First-principles data

formula	case	functional	remark	result
interstitial H in amorphous In-Ga-Sn-Zn oxide (In:Ga:Sn:Zn = 2:1:1:2)	charge -1, with H bonded to In at 1.88 Å, In at 1.88 Å, and 2.61 Å from the nearest O	r2SCAN	a learned potential made the glass; this method's wavenumbers just missed their lab check	top harmonic frequency among the H vibrations 1549 1/cm
interstitial H in amorphous In-Ti oxide (In:Ti = 5:1)	charge -1, with H bonded to In at 1.82 Å, In at 1.93 Å, and 2.63 Å from the nearest O	r2SCAN	a learned potential made the glass; this method's wavenumbers just missed their lab check	top harmonic frequency among the H vibrations 1706 1/cm; Bader charge on H -0.43 e